Simulation summary

compound & symmetry & functional & result & experiment \\
\hline
BiAc$_3$O$_7$ & Cmcm & HSE & magnetization M 0.00 μB/atom & - \\
GeSe$_2$ & Ibam & HSE06+D3 & formation energy per atom -0.25 eV per atom & GeSe2 (phase not stated): formation enthalpy = -93.2 kJ/mol (single crystal, 298.15 K, mean of two discrepant calorimetric methods, uncertainty 12 kJ/mol, fluorine combustion) \\
Ge2Te3 & C2 & r2SCAN+D4 & V/N 34.4 Å3/atom & - \\
GaHf$_4$Ge & I422 & r²SCAN & V/N 19.3 Å3/atom & - \\